Formula	System	Method	Remark	Bader charge of Mo (ground state) [e]	Bader charge of Mo (with the core hole, counting its charge) [e]
Mo(110), with half a layer of O in threefold hollows (2×1)	surface Mo atom (bonded to 2 O and 10 Mo, and to Ru of the adsorbate; 1.1 Å below the adsorbate-free surface's top heavy atom) beside intact adsorbed (benzene)(1,3-cyclohexadiene)ruthenium, coverage 0.89 per nm²	r2SCAN on r2SCAN+rVV10 geometries	partly dissociated, with a bond stretched by over 18%; at best metastable, as a reacted form is lower	0.53	0.06